Computed values

transition-state theory on ωB97M-V//r2SCAN+rVV10 predicts that the ligand transfer F* + HI → I* + HF, which hands I to a top In atom (originally bonded to 3 O and 3 F) on fluorinated (111) facet of bixbyite In2O3 carrying 3.4 F per square nanometre (1.78 nm² cell) (remark: r2SCAN+rVV10 missed its lab check on barriers; the reagent may bind far more strongly at the surface's O) has a log10 of the first-order rate constant in s⁻¹ for reaction of the adsorbed reactant at 150 °C of 4.1, a log10 of the first-order rate constant in s⁻¹ for reaction of the adsorbed reactant at 250 °C of 5.6 and a log10 of the first-order rate constant in s⁻¹ for reaction of the adsorbed reactant at 350 °C of 6.6.

transition-state theory on HSE06-D3(BJ)//r2SCAN+rVV10 with a ωB97M-V cluster correction gives the reaction O-H* + Si2Cl6 → O-Si(SiCl3)Cl2* + HCl (first ligand exchange; SiCl3 = trichlorosilyl) on 4H-SiC(0001) with every top-layer Si capped by one OH (0.98 nm² cell) (remark: r2SCAN+rVV10 missed its lab check on barriers; on the hexagonally stacked one of this polytype's two terraces) a log10 of the first-order rate constant in s⁻¹ for barrier crossing from the adsorbed state at 300 °C of -3.8 and a log10 of the first-order rate constant in s⁻¹ for barrier crossing from the adsorbed state at 400 °C of -1.6.

transition-state theory on r2SCAN+rVV10 predicts that the etch step (*Si)SiCl3 + *Ge-Cl → *Si-*Ge + SiCl4(g), where the two that stay were already bonded before the step (SiCl4 leaving, with a neighbour's Cl; once the site has reacted with 2 HCl) on (100)-oriented Si0.5Ge0.5 with a 2×1 surface whose dimer atoms each carry one Cl (at the Si that starts bonded to Cl at 2.04, Cl at 2.04, Cl at 2.04 and Si at 2.38 Å, whose 2.38 Å bond breaks, 1.22 nm² cell) (remark: this method missed its lab check on barriers; includes the strain of a crowded layer; one random arrangement of the alloy) has a decadic logarithm of the rate coefficient in s⁻¹ for passage over the barrier at 25 °C of -10.3, a decadic logarithm of the rate coefficient in s⁻¹ for passage over the barrier at 250 °C of -0.2 and a decadic logarithm of the rate coefficient in s⁻¹ for passage over the barrier at 600 °C of 5.2.

transition-state theory on HSE06-D3(BJ)//r2SCAN+rVV10 gives the reaction O-H* + O-SiMe(OMe)2* → (O)2SiMe(OMe)* + MeOH (later ligand exchange; following O-H* + SiMe(OMe)3 → O-SiMe(OMe)2* + MeOH; the grafted Si is bonded to one O of the surface) on a-SiO2 slab with a surface OH concentration of 4.1 per nm² (1.45 nm² cell) (remark: r2SCAN+rVV10 missed its lab check on barriers; one patch of a glass that a learned potential made) a decadic logarithm of the unimolecular rate constant in s⁻¹ for barrier crossing at 100 °C of -4.4, a decadic logarithm of the unimolecular rate constant in s⁻¹ for barrier crossing at 200 °C of -1.1, a decadic logarithm of the unimolecular rate constant in s⁻¹ for barrier crossing at 300 °C of 1.1 and a decadic logarithm of the unimolecular rate constant in s⁻¹ for barrier crossing at 400 °C of 2.6.

transition-state theory on RPBE//r2SCAN+rVV10 gives the etch step Cl(g) → Cl (on the site's own Si), with the surface's Ge-Si parted (the first reaction of Cl• near the Si-Si back bond of (*Ge)(*Si)SiCl2; once the site has reacted with 1 Cl2; Ge in place of one of the site's Si neighbours) on Cl-terminated Si(100)-(2×1) (one Cl per dimer atom) (1.18 nm² cell) (remark: r2SCAN+rVV10 missed its lab check on barriers; another bond may react more easily; includes the strain of a crowded layer; semilocal DFT tends to lower or remove radicals' barriers) a base-10 logarithm of the first-order rate constant in s⁻¹ for reaction of the adsorbed reactant at 25 °C of 6.6, a base-10 logarithm of the first-order rate constant in s⁻¹ for reaction of the adsorbed reactant at 250 °C of 9.0 and a base-10 logarithm of the first-order rate constant in s⁻¹ for reaction of the adsorbed reactant at 600 °C of 10.2.

transition-state theory on RPBE//r2SCAN+rVV10 predicts that the reaction NH3 → NH2* + H* (dissociative adsorption) on clean (110) surface of RuO2 (1.18 nm² cell) (remark: r2SCAN+rVV10 missed its lab check on barriers; its electronic state is in doubt; r2SCAN+rVV10's magnetism here may be an artefact) has a log₁₀ of the first-order rate constant for reaction from the adsorbed state, in s⁻¹, at 100 °C of 5.6, a log₁₀ of the first-order rate constant for reaction from the adsorbed state, in s⁻¹, at 200 °C of 7.0, a log₁₀ of the first-order rate constant for reaction from the adsorbed state, in s⁻¹, at 300 °C of 7.9 and a log₁₀ of the first-order rate constant for reaction from the adsorbed state, in s⁻¹, at 400 °C of 8.6.

transition-state theory on RPBE//r2SCAN+rVV10 predicts that the reaction H* + H* → H2(g) (recombinative desorption) at two top atoms that face each other across a trough (Al-H and N-H) on AlN (10-10) surface, otherwise clean (1.23 nm² cell) (remark: r2SCAN+rVV10 missed its lab check on barriers) has a common logarithm of the reaction rate constant over the barrier (s⁻¹) at T = 1100 °C of 9.1, a common logarithm of the reaction rate constant over the barrier (s⁻¹) at T = 1350 °C of 9.7 and a common logarithm of the reaction rate constant over the barrier (s⁻¹) at T = 1600 °C of 10.2.

transition-state theory on r2SCAN+rVV10 predicts that the reaction H* + H* → H2(g) (recombinative desorption) at two bonded surface atoms (Ga-H and As-H) on otherwise adsorbate-free GaAs(110) slab with an applied in-plane strain of +3.0% (1.44 nm² cell) (remark: this method missed its lab check on barriers; a higher saddle may lie on the way) has a common logarithm of the reaction rate constant over the barrier (s⁻¹) at T = 400 °C of 3.1, a common logarithm of the reaction rate constant over the barrier (s⁻¹) at T = 550 °C of 4.9 and a common logarithm of the reaction rate constant over the barrier (s⁻¹) at T = 700 °C of 6.2.

transition-state theory on rev-vdW-DF2//r2SCAN+rVV10 predicts that the etch step (*Ge)(*GeH)2Ge(NH2) + HCl(g) → (*Ge)(*GeH)GeCl(NH2) + *GeH2 (HCl breaking the Ge-Ge chain bond) on Ge(110) with a monolayer of H (one on each outermost Ge atom) (1.36 nm² cell) (remark: r2SCAN+rVV10 missed its lab check on barriers; a higher saddle may lie on the way; a proton is already shared or passed in the adsorbed state) has a base-10 logarithm of the first-order rate constant in s⁻¹ for reaction of the adsorbed reactant at 25 °C of -17.8, a base-10 logarithm of the first-order rate constant in s⁻¹ for reaction of the adsorbed reactant at 250 °C of -4.5 and a base-10 logarithm of the first-order rate constant in s⁻¹ for reaction of the adsorbed reactant at 600 °C of 2.7.

transition-state theory on HSE06-D3(BJ)//r2SCAN+rVV10 gives the reaction O-H* + O-Y(OH)2* → (O)2Y(OH)* + H2O (condensation; following O-H* + YCp3 → O-Y(C5H5)2* + CpH and then O-Y(C5H5)2* + H2O → O-Y(C5H5)(OH)* + CpH and then O-Y(C5H5)(OH)* + H2O → O-Y(OH)2* + CpH; the grafted Y is bonded to one O and two OH of the surface) on (0001) surface of α-Al2O3, hydroxylated with 15.3 bridging OH per nm² (1.37 nm² cell) (remark: not checked against measurements; the products lie above the transition state) a decadic logarithm of the unimolecular rate constant in s⁻¹ for barrier crossing at 100 °C of 4.8, a decadic logarithm of the unimolecular rate constant in s⁻¹ for barrier crossing at 200 °C of 6.4, a decadic logarithm of the unimolecular rate constant in s⁻¹ for barrier crossing at 300 °C of 7.5 and a decadic logarithm of the unimolecular rate constant in s⁻¹ for barrier crossing at 400 °C of 8.2.

transition-state theory on rev-vdW-DF2//r2SCAN+rVV10 gives the reaction Ga (adatom) + Si (top layer) → Ga (top layer) + Si (adatom) (an adatom's exchange into the top layer) on Si0.75Ge0.25 (001) 2x1, clean, fully strained to Si, in-plane strain −1.0% (2.36 nm² cell) (remark: not checked against measurements; a bare dimer is flat rather than buckled in some state; its electronic state is in doubt; one random arrangement of the alloy) a common logarithm of the reaction rate constant over the barrier (s⁻¹) at T = 400 °C of 2.4, a common logarithm of the reaction rate constant over the barrier (s⁻¹) at T = 600 °C of 4.7, a common logarithm of the reaction rate constant over the barrier (s⁻¹) at T = 800 °C of 6.2 and a common logarithm of the reaction rate constant over the barrier (s⁻¹) at T = 1000 °C of 7.3.

transition-state theory on r2SCAN+rVV10 predicts that the reaction AsH2* → AsH* + H* (decomposition of an adsorbed fragment; the group's H moves to a surface P atom that is three or more bonds from its site, and its As atom bonds to a surface P atom that is three or more bonds from its site) at two bonded surface atoms (Ga-AsH2 and P-H) on otherwise adsorbate-free GaP(110) (1.25 nm² cell) (remark: this method missed its lab check on barriers; the saddle may be that of another motion) has a decadic logarithm of the unimolecular rate constant in s⁻¹ for barrier crossing at 400 °C of 1.9, a decadic logarithm of the unimolecular rate constant in s⁻¹ for barrier crossing at 550 °C of 3.9 and a decadic logarithm of the unimolecular rate constant in s⁻¹ for barrier crossing at 700 °C of 5.3.

transition-state theory on RPBE//r2SCAN+rVV10 predicts that the reaction C2H5* → H* + C2H4(g) (β-hydride elimination; the group's β H atom goes to a surface Sb atom that is bonded to its site) at two bonded surface atoms (Al-C2H5 and bare Sb) on otherwise clean AlSb(110) (1.61 nm² cell) (remark: not checked against measurements) has a common logarithm of the reaction rate constant over the barrier (s⁻¹) at T = 400 °C of -0.1, a common logarithm of the reaction rate constant over the barrier (s⁻¹) at T = 550 °C of 2.3 and a common logarithm of the reaction rate constant over the barrier (s⁻¹) at T = 700 °C of 3.9.

transition-state theory on r2SCAN+rVV10 gives the reaction W(CO)6 → W(CO)5* + CO* (dissociative adsorption) on clean Au(111) (1.16 nm² cell) (remark: this method missed its lab check on barriers; a barrierless path may exist) a log₁₀ of the first-order rate constant for reaction from the adsorbed state, in s⁻¹, at 300 °C of 6.5 and a log₁₀ of the first-order rate constant for reaction from the adsorbed state, in s⁻¹, at 400 °C of 7.3.

transition-state theory on RPBE//r2SCAN+rVV10 predicts that the reaction I* + H* → HI(g) (recombinative desorption) at the two atoms of one dimer (Ge-I and Sn-H) on chlorine-passivated (2×1) reconstruction of the germanium (001) surface, outside the reaction site (2.56 nm² cell) (remark: r2SCAN+rVV10 missed its lab check on barriers; the products lie above the transition state) has a common logarithm of the reaction rate constant over the barrier (s⁻¹) at T = 300 °C of 5.6, a common logarithm of the reaction rate constant over the barrier (s⁻¹) at T = 400 °C of 6.7 and a common logarithm of the reaction rate constant over the barrier (s⁻¹) at T = 500 °C of 7.5.

transition-state theory on HSE06-D3(BJ)//r2SCAN+rVV10 with a ωB97M-V cluster correction gives the etch step (*N)2(*NH)SiH + H2O(g) → (*N)2SiH(OH)···*NH2 (H2O adding across the Si-N back bond (to *NH)) on β-Si3N4(0001) with 6.0 NH2 and 6.0 NH per nm² (1.50 nm² cell) (remark: r2SCAN+rVV10 missed its lab check on barriers) a base-10 logarithm of the first-order rate constant in s⁻¹ for reaction of the adsorbed reactant at 25 °C of -17.2, a base-10 logarithm of the first-order rate constant in s⁻¹ for reaction of the adsorbed reactant at 250 °C of -4.4 and a base-10 logarithm of the first-order rate constant in s⁻¹ for reaction of the adsorbed reactant at 600 °C of 2.3.

transition-state theory on rev-vdW-DF2//r2SCAN+rVV10 predicts that the reaction H* + H* → H2(g) (recombinative desorption) at two bonded surface atoms (Al-H and As-H) on GaAs (110) surface, otherwise clean (1.35 nm² cell) (remark: r2SCAN+rVV10 missed its lab check on barriers; a higher saddle may lie on the way) has a common logarithm of the reaction rate constant over the barrier (s⁻¹) at T = 400 °C of 4.9, a common logarithm of the reaction rate constant over the barrier (s⁻¹) at T = 550 °C of 6.4 and a common logarithm of the reaction rate constant over the barrier (s⁻¹) at T = 700 °C of 7.4.

transition-state theory on r2SCAN+rVV10 gives the reaction C2H5* → H* + C2H4(g) (β-hydride elimination; the group's β H atom goes to a surface As atom that is three or more bonds from its site) at two bonded surface atoms (In-C2H5 and bare As) on InAs (110) surface, otherwise clean (1.57 nm² cell) (remark: not checked against measurements) a log10 kIS→TS (k in s⁻¹, IS = start of the path) at 400 °C of 3.7, a log10 kIS→TS (k in s⁻¹, IS = start of the path) at 550 °C of 5.3 and a log10 kIS→TS (k in s⁻¹, IS = start of the path) at 700 °C of 6.5.

transition-state theory on HSE06-D3(BJ)//r2SCAN+rVV10 predicts that the reaction O-H* + SiH2(NEt2)2 → O-SiH2(NEt2)* + HNEt2 (first ligand exchange) on hydroxylated monoclinic HfO2(-111) with 2.3 terminal OH, 2.3 bridging OH and 2.3 H2O per nm² (1.31 nm² cell) (remark: r2SCAN+rVV10 missed its lab check on barriers; a lower path may exist; other bonds change too) has a log₁₀ of the first-order rate constant for reaction from the adsorbed state, in s⁻¹, at 100 °C of -1.9, a log₁₀ of the first-order rate constant for reaction from the adsorbed state, in s⁻¹, at 200 °C of 1.2, a log₁₀ of the first-order rate constant for reaction from the adsorbed state, in s⁻¹, at 300 °C of 3.1 and a log₁₀ of the first-order rate constant for reaction from the adsorbed state, in s⁻¹, at 400 °C of 4.5.

transition-state theory on HSE06-D3(BJ)//r2SCAN+rVV10 predicts that the reaction O-Ti(NMe2)3* → O-TiH(NMe2)2* + MeN=CH2 (β-hydride elimination; following O-H* + Ti(NMe2)4 → O-Ti(NMe2)3* + HNMe2; the grafted Ti is bonded to one O of the surface) on hydroxylated anatase TiO2(001), OH_t density = 4.7 nm⁻² (t = terminal) (1.28 nm² cell) (remark: not checked against measurements; the products lie above the transition state; the saddle may be that of another motion; the starting surface has a lower form) has a common logarithm of the reaction rate constant over the barrier (s⁻¹) at T = 100 °C of -15.6, a common logarithm of the reaction rate constant over the barrier (s⁻¹) at T = 200 °C of -9.6, a common logarithm of the reaction rate constant over the barrier (s⁻¹) at T = 300 °C of -5.6 and a common logarithm of the reaction rate constant over the barrier (s⁻¹) at T = 400 °C of -2.8.

transition-state theory on HSE06-D3(BJ)//r2SCAN+rVV10 predicts that the etch step *InF + HF(g) → *InF-F + H (on 1 P), where F is shared with In (HF splitting its H-F bond; once the site has reacted with 1 HF) on adsorbate-free InP(110) (1.47 nm² cell) (remark: not checked against measurements; a barrierless path may exist; a higher saddle may lie on the way; a lower path may exist) has a log10 of the first-order rate constant in s⁻¹ for reaction of the adsorbed reactant at 25 °C of 1.5, a log10 of the first-order rate constant in s⁻¹ for reaction of the adsorbed reactant at 250 °C of 6.7 and a log10 of the first-order rate constant in s⁻¹ for reaction of the adsorbed reactant at 600 °C of 9.5.

transition-state theory on rev-vdW-DF2//r2SCAN+rVV10 gives the reaction CH3* + H* → CH4(g) (recombinative desorption) at two top atoms that face each other across a trough (Ga-CH3 and N-H) on GaN (10-10) surface, otherwise clean (1.32 nm² cell) (remark: r2SCAN+rVV10 missed its lab check on barriers) a common logarithm of the reaction rate constant over the barrier (s⁻¹) at T = 700 °C of 6.2, a common logarithm of the reaction rate constant over the barrier (s⁻¹) at T = 900 °C of 7.4 and a common logarithm of the reaction rate constant over the barrier (s⁻¹) at T = 1100 °C of 8.2.

transition-state theory on HSE06-D3(BJ)//r2SCAN+rVV10 predicts that the etch step (*O)SiF3 + HCl(g) → *OH + SiClF3(g) (HCl breaking the last Si-O back bond; once the site has reacted with 2 HF; the site also has a dative bond to *NH2) on amorphous Si2N2O with 1.7 NH2, 3.4 OH and 3.4 NH per nm² (at the Si that starts bonded to F at 1.64, F at 1.64, F at 1.67, N at 1.75 and O at 1.77 Å, whose 1.77 Å bond breaks, 1.18 nm² cell) (remark: r2SCAN+rVV10 missed its lab check on barriers; a higher saddle may lie on the way; a proton is already shared or passed in the adsorbed state; its edge-sharing tetrahedra may be unusually reactive; one patch of a glass that a learned potential made; one site of one small amorphous model; other bonds change too; the reference surface relaxed to a lower form; the surface is metastable, as it has a lower form) has a base-10 logarithm of the first-order rate constant in s⁻¹ for reaction of the adsorbed reactant at 25 °C of -34.9, a base-10 logarithm of the first-order rate constant in s⁻¹ for reaction of the adsorbed reactant at 250 °C of -14.2 and a base-10 logarithm of the first-order rate constant in s⁻¹ for reaction of the adsorbed reactant at 600 °C of -3.1.

transition-state theory on rev-vdW-DF2//r2SCAN+rVV10 gives the reaction O-H* + Sn(dmamp)2 → O-Sn(dmamp)* + Hdmamp (first ligand exchange; dmamp = 1-dimethylamino-2-methyl-2-propoxo) on hydroxylated rutile SnO2(110) with 4.7 terminal OH and 4.7 μ-OH per nm² (1.29 nm² cell) (remark: r2SCAN+rVV10 missed its lab check on barriers; a lower path may exist; crowded by its periodic images; sensitive to the slab's thickness) a log₁₀ of the first-order rate constant for reaction from the adsorbed state, in s⁻¹, at 100 °C of 7.1, a log₁₀ of the first-order rate constant for reaction from the adsorbed state, in s⁻¹, at 200 °C of 8.4, a log₁₀ of the first-order rate constant for reaction from the adsorbed state, in s⁻¹, at 300 °C of 9.2 and a log₁₀ of the first-order rate constant for reaction from the adsorbed state, in s⁻¹, at 400 °C of 9.8.

transition-state theory on r2SCAN+rVV10 predicts that the reaction WCl4* → WCl3* + Cl* (further dissociation; following WCl5 → WCl4* + Cl*; the grafted W is bonded to four Co of the surface) on bare Co(0001) (0.84 nm² cell) (remark: not checked against measurements) has a common logarithm of the reaction rate constant over the barrier (s⁻¹) at T = 100 °C of 8.9, a common logarithm of the reaction rate constant over the barrier (s⁻¹) at T = 200 °C of 9.7, a common logarithm of the reaction rate constant over the barrier (s⁻¹) at T = 300 °C of 10.3 and a common logarithm of the reaction rate constant over the barrier (s⁻¹) at T = 400 °C of 10.7.

transition-state theory on rev-vdW-DF2//r2SCAN+rVV10 predicts that the reaction O-H* + Si2Cl6 → O-Si(SiCl3)Cl2* + HCl (first ligand exchange; SiCl3 = trichlorosilyl) on TiN(111), with a full layer of O in the places of the next N, and H on one O in three (0.93 nm² cell) (remark: r2SCAN+rVV10 missed its lab check on barriers) has a log₁₀ of the first-order rate constant for reaction from the adsorbed state, in s⁻¹, at 300 °C of 3.4 and a log₁₀ of the first-order rate constant for reaction from the adsorbed state, in s⁻¹, at 400 °C of 4.6.

transition-state theory on r2SCAN+rVV10 gives the reaction OH* + EtOH → OEt* + H2O (surface group's replacement) on hydroxylated β-Ga2O3(010) with 5.8 terminal and 5.8 bridging OH/nm² (1.37 nm² cell) (remark: not checked against measurements; the barrier may be largely the molecule's release from another site; the products lie above the transition state) a log₁₀ of the first-order rate constant for reaction from the adsorbed state, in s⁻¹, at 400 °C of 8.1.

transition-state theory on rev-vdW-DF2//r2SCAN+rVV10 predicts that the reaction Ga(C2H5)3(g) + H* → Ga(C2H5)2* + C2H6(g) (exchange with a surface group; the molecule's C atom bonds to the surface group's H atom, and the rest of the molecule stays on the surface) at a surface N atom on H-terminated InN(000-1) (H on three top atoms in four, 1.30 nm² cell) (remark: not checked against measurements) has a log₁₀ of the first-order rate constant for reaction from the adsorbed state, in s⁻¹, at 400 °C of 4.4, a log₁₀ of the first-order rate constant for reaction from the adsorbed state, in s⁻¹, at 550 °C of 6.0 and a log₁₀ of the first-order rate constant for reaction from the adsorbed state, in s⁻¹, at 700 °C of 7.2.